Crystal; Space group; System; Method; Remark; Result
surface-bound SiH3I on silicon-terminated NbSi2(10-12); -; -; rev-vdW-DF2; "this method missed its lab check; some starts fell apart, so it may be short-lived"; "adsorbate binding energy (negative = attractive) -0.51 eV; ΔE_form with SiH4, HI and H2 gases as the energy reference -1.17 eV"
the reaction HI* + O* → OH* + I* on Ru(0001) precovered with 11.8 O per nm²; -; 1.02 nm² cell; harmonic transition-state theory on r²SCAN+rVV10//rev-vdW-DF2; the same calculation in rev-vdW-DF2 missed its lab check on clean surfaces' barriers; "common logarithm of the rate constant of the forward reaction in s⁻¹ per site, at 200 °C and unit coverages 8.7; common logarithm of the rate constant of the forward reaction in s⁻¹ per site, at 300 °C and unit coverages 9.3; common logarithm of the rate constant of the forward reaction in s⁻¹ per site, at 400 °C and unit coverages 9.8; log10 of the site-normalized backward rate constant in s⁻¹ at unit coverages, 300 °C -0.8"
gaseous Ta(C5Me5)(CH2tBu)2(NtBu) (CH2tBu has SMILES CC(C)(C)[CH2-]); -; from the crystal with space group P21/c, 4 formula units per primitive cell; rev-vdW-DF2; -; "dipole moment μ 3.14 D; d_avg(Ta–N) 1.802 Å; d_avg(Ta–C) 2.413 Å"
bismuth- and fluorine-doped TiO2 anatase (1 Bi in place of titanium and 1 F in place of oxygen in 8 formula units); -; stress-free monoclinic cell (Cm), most stable ordering examined, axes of the anatase prototype with a ≤ b, constant-strain values for one domain at 0 K; DFT-LDA; "the same calculation in r2SCAN+rVV10 missed its lab check; functionals give different space groups; the cell is polar, so this may be a frozen ferroelectric's response"; "minimum principal static relative permittivity 26.4; second-largest principal static dielectric constant 35.6; largest principal zero-frequency dielectric constant 90.2"
coincidence interface of Ir(111) with Ta-terminated WC-type TaN(0001); -; 16:13 surface unit cells, twist angle 13.9°, in-plane strain in TaN of 2.7% and 2.7%; r²SCAN; "this method missed its lab check; an idealized interface; its electronic or magnetic state is unsure"; work of adhesion 6.10 J/m²
gas-phase dissociation ZnPh → Zn + Ph; -; -; B2GP-PLYP-D3(BJ)//ωB97X-D3(BJ); not checked against measurements; bond dissociation energy (BDE) at 0 K 1.12 eV
reaction MoClBr3(g) → MoClBr2(g) + Br(g); -; -; B2GP-PLYP-D3(BJ)//ωB97X-D3(BJ); not checked against measurements; bond dissociation energy (BDE) at 0 K 3.03 eV
HCl adsorbed on fluorinated α-Al2O3(1-102), with 8.2 terminal F and 8.2 bridging F per nm²; -; coverage 0.82 per nm², intact; HSE06-D3//r²SCAN+rVV10; "not checked against measurements; the surface is metastable, as it has a lower form"; electronic adsorption energy ΔE_ads, exothermic negative -0.22 eV
Sn substitutional at the Se site of freestanding single-layer 2H-MoSe2; -; -; r²SCAN+rVV10; "a lower bound, as the guest's own compounds aren't counted; not checked against measurements"; "E_f(q = 0), Mo-rich, μ_Sn = μ(α-Sn) 1.76 eV; E_f(q = 0), Se-rich, μ_Sn = μ(α-Sn) 2.79 eV"
polar orthorhombic (Pca21) HfO2 with Ga on 18.8% of the cation sites and compensating vacancies on 4.69% of the O sites; -; stress-free, one quasi-random Hf26Ga6O61 cell; DFT-LDA; not checked against measurements; "a-axis lattice parameter 5.149 Å; b-axis lattice parameter 4.952 Å; c-axis length 4.992 Å"
the gas-phase ligand exchange SiH3N(CH3)2 + Al(CH3)3 → SiH2(CH3)(N(CH3)2) + AlH(CH3)2; -; -; transition-state theory with Eckart tunneling on r²SCAN-D4//ωB97X-D3(BJ); not checked against measurements; "base-10 logarithm of the limiting high-pressure rate constant k∞ in cm³ molecule⁻¹ s⁻¹ at 100 °C -22.0; base-10 logarithm of the limiting high-pressure rate constant k∞ in cm³ molecule⁻¹ s⁻¹ at 200 °C -20.7; base-10 logarithm of the limiting high-pressure rate constant k∞ in cm³ molecule⁻¹ s⁻¹ at 300 °C -19.8; base-10 logarithm of the limiting high-pressure rate constant k∞ in cm³ molecule⁻¹ s⁻¹ at 400 °C -19.2"
a single Co adatom on Mo(110) with Sn in a quarter of its top layer; -; -; transition-state theory on PBEsol with r²SCAN+rVV10's prefactor; "not checked against measurements; the added element's arrangement is assumed"; "adatom hop rate per path along the easy diffusion direction at 25 °C 7.8e-07 s⁻¹; adatom hop rate per path along the easy diffusion direction at 100 °C 0.0042 s⁻¹; adatom hop rate per path along the easy diffusion direction at 250 °C 76 s⁻¹; adatom hop rate per path along the easy diffusion direction at 400 °C 17000 s⁻¹"
zinc-blende Si0.5Ge0.5; -; vacancy–vacancy defect pair (V_Ge–V_Si), an ordered alloy, charge -1, spin 1/2, about C1 symmetry, nucleus: Si with 4 Ge at 2.39 to 2.43 Å, 5.88 Å from the atom with the most spin; PBEsol on HSE06 geometries; "the ground state is unsure; sensitive to the k-mesh"; atomic spin population (Voronoi partitioning) 0.045 electrons
Rh self-diffusion along the coincidence interface of Rh(111) with N-terminated wurtzite AlN(000-1); -; 4:3 surface unit cells, twist angle 30°, in-plane strain in AlN of -0.1% and -0.1%; r²SCAN; "this method missed its lab check; an idealized interface; may depend on the cell's width"; "activation energy for diffusion along [-101] (including any defect formation energy) 2.07 eV; activation energy for diffusion along [1-21] (including any defect formation energy) 2.07 eV; activation energy difference relative to bulk diffusion, along the easiest direction -1.63 eV"
TiN(111), with a full layer of O in the places of the next N, and H on one O in three; -; inhibitor layer of trimethoxy(propyl)silane (bound by Si(nPr)(OMe)3 + H* → SiC5H13O2* + CH4O), 1.62 nm² cell, 0.6 molecules per nm²; r²SCAN+rVV10; -; "vdW surface coverage fraction 0.30; diameter of the largest gap in the layer 7.6 Å; mean z_top of the molecules above the surface 3.9 Å"
the gas-phase reaction Sn(GeH3)Cl3 → SnCl3 + GeH3; -; -; PBE0-D3(BJ); -; "d(Sn-Ge) to the leaving ligand in the reactant 2.598 Å; summed Wiberg-Mayer bond order to the departing ligand 0.88; relaxed force constant of the bond that breaks 130 N/m; QTAIM charge of the leaving ligand in the reactant 0.13 e; De to unrelaxed fragments 261 kJ/mol"
amorphous SiO2 surface with an OH density of 4.1 nm⁻²; -; "WF6 adsorbed on a full inhibitor layer of bis(dimethylamino)dimethylsilane (bound by SiMe2(NMe2)2 + H* → SiC4H12N* + C2H7N; 2.1 per nm²), less one molecule per cell,, simulation cell cross-section 1.45 nm²"; transition-state theory on r²SCAN+rVV10; "not checked against measurements; one patch of a glass that a learned potential made; the reference layer relaxed to a lower form; the slab has a lower form; with estimated vibrations"; log10[k_des,mol (s⁻¹)] at 250 °C 12.5
β-Si3N4; P63/m; interstitial Pt, charge -1, spin 1/2, about C3h symmetry, nucleus: Si with 4 N at 1.76 to 1.78 Å, 2.58 Å from the atom with the most spin, mean of 3 alike; DD-PBE0 on HSE06 geometries; this charge is never the stable one; atomic spin population (Voronoi partitioning) 0.032 electrons
germanium (space group Fd-3m) substitutionally doped with indium to 6.8×10²⁰ atoms/cm³ (1.56 atomic percent); -; neutral dopants in a periodic supercell, undoped r2SCAN lattice parameters, without SOC, CBM taken at L; HSE06 on r²SCAN geometries; not checked against measurements; no. of itinerant holes per dopant atom 1
pseudomorphic Re/W(100); -; -; r²SCAN+rVV10; "this method missed its lab check on wetting; the slab's magnetism may be an artefact"; "wetting energy per atom for monolayer 1 (relative to unstrained bulk metal, negative if wetting is favorable) -0.47 eV; formation energy per atom of monolayer 2 relative to the unstrained bulk metal 0.30 eV; formation energy per atom of monolayer 3 relative to the unstrained bulk metal 0.13 eV; surface energy change Δγ at 1 ML, with the film metal referenced to its bulk -0.75 J/m²; −E_ads per atom for the first monolayer, relative to free atoms (positive = bound) 8.43 eV; energy of the substrate-capped first monolayer relative to the uncapped overlayer, per film atom 0.37 eV"
dissociative (e,2e) ionization of gas-phase As(OH) to As⁺ and neutral OH; -; -; ωB97M-V//ωB97X-D3(BJ); "not checked against measurements; an atom's spin-orbit lowering may be too small"; thermodynamic energy threshold E_thr at 0 K 12.84 eV
aminated monoclinic HfO2(001), with 3.8 bridging NH2 and 3.8 bridging OH per nm², after replacing 0.9 NH2 per nm² by Br; -; 1.05 nm^2 surface supercell; HSE06//r²SCAN+rVV10; "a rebuilt layer, which a real surface needn't reach; the starting surface has a lower form"; "energy of the slab's highest occupied electronic state, with the vacuum level at zero -6.34 eV; conduction band edge position of the slab vs. vacuum -1.08 eV"
the aqueous cleavage of the Si-N bond of Si(OH)3-NHCH3 (a cluster model of SiCN) by acid hydrolysis with H3O⁺; -; 3 further explicit waters, etchant at 1 mol/L, associative path; DLPNO-CCSD(T)/CBS//B3LYP-D4 plus ωB97M-V/SMD solvation; "this method missed its lab check; the change with temperature is unreliable; ωB97M-V's Si-N barriers are far below those from measured etch rates"; "per-bond log10 TST rate (rate in s⁻¹) for 1 M etchant at T = 80 °C 7.1; per-bond log10 TST rate (rate in s⁻¹) for 1 M etchant at T = 160 °C 7.6"
InGaZnO4 in the amorphous phase; -; "O atom (bonded to 2 In and 1 Zn; 2.97 Å from the defect) at an O vacancy holding two H (charge 0; as two H on metals; the missing O was bonded to 3 In and 1 Zn; nearest metals In at 2.1 Å, In at 2.3 Å, Zn at 2.3 Å, In at 2.4 Å and Zn at 2.9 Å)"; r²SCAN; "not checked against measurements; a learned potential made the glass; includes a lasting rearrangement of the glass; with the core hole its sign may differ"; "O 1s BE shift (initial state only) vs. mean O BE of the defect-free film -0.26 eV; initial-state O 1s core-level shift (CLS) from the same atom's binding energy in the pristine structure 0.36 eV"
diamond cubic Si; Fd-3m, no. 227; lattice vacancy (V_Si), charge -1, spin 1/2, about C2v symmetry, nucleus: Si with 4 Si at 2.36 to 2.37 Å, 6.12 Å from the atom with the most spin, mean of 2 alike; PBEsol on HSE06 geometries; "not the lowest state that a search found; the ground state is unsure; the isotropic part lacks core polarization"; "isotropic hyperfine constant a(²⁹Si) -10.2 MHz; b(²⁹Si) (A∥ = a + 2b) -1.53 MHz"
gas-phase reaction Li(C5Me5) → Li + C5Me5; -; -; ωB97M-V//PBE0-D3(BJ); not checked against measurements; "BDE at 298 K 311.0 kJ/mol; free energy change ΔG for the reaction at 298 K, 1 bar 264 kJ/mol; free energy change ΔG for the reaction at 500 K, 1 bar 233 kJ/mol; free energy change ΔG for the reaction at 700 K, 1 bar 203 kJ/mol"
gaseous Zn(NEt2); -; name: (diethylamido)zinc; PBE0-D3(BJ)//ωB97X-D3(BJ); not checked against measurements; "vertical ionization potential 7.19 eV; vertical electron affinity (VEA) 0.96 eV; adiabatic electron affinity Eea 1.26 eV; anion VDE 1.57 eV"
amorphous In-Ga-Zn-O (In:Ga:Zn = 1:1:2); -; "O atom (bonded to 2 Ga and 2 Zn; 3.44 Å from the defect) at interstitial H (charge -1; as a hydroxyl; nearest metals Zn at 2.3 Å, Zn at 2.3 Å, Ga at 2.5 Å, Ga at 2.8 Å and In at 3.0 Å)"; LAK on r²SCAN geometries; "such values missed their lab check; a learned potential made the glass; metals trap two of the electrons, and in HSE06 such forms are almost never as stable as charge +1"; ¹⁷O quadrupole coupling constant (C_Q) 2.72 MHz
sinoite (Si2N2O); -; N–vacancy defect pair (N_O–V_O), charge +1, Cs symmetry, local vibrational mode: the highest of 2, an asymmetric Si-N-Si stretch; r²SCAN; "its lab check passed, but had no case like this; the structure may be metastable in r2SCAN"; Δω_harm (¹⁴N → ¹⁵N at the defect N) -34.7 cm^-1
NiAl; Pm-3m; Ga migration by the vacancy mechanism, on Al's site, paired with a vacancy of Al; r²SCAN; not checked against measurements; impurity–vacancy binding energy (positive if attractive) 0.10 eV
the reaction AlH(CH3)2* + TiF4* → AlH(CH3)2F* + TiF3* on Al-terminated Al3Ti(110); -; -; optB88-vdW//rev-vdW-DF2; this method puts whole depositions too far uphill; reaction energy with each species adsorbed separately 0.37 eV
orthorhombic Hf0.5Zr0.5O2(100) film on an amorphous SiO2 substrate; -; "O atom (bonded to 2 Zr at 2.04 to 2.17 Å and 1 Hf at 2.15 Å; 2.4 Å from the defect's centre; 1.9 Å into the orthorhombic Hf0.5Zr0.5O2 from the interface) at interstitial H (charge -1; 0.4 Å into the amorphous SiO2 from the interface) in a stack"; r²SCAN ΔSCF on HSE06 geometries; "atoms' shifts narrowly missed their lab check; one small model of the interface; the alloy is an ordered stand-in"; O 1s binding energy shift with respect to the same atom without the defect -0.30 eV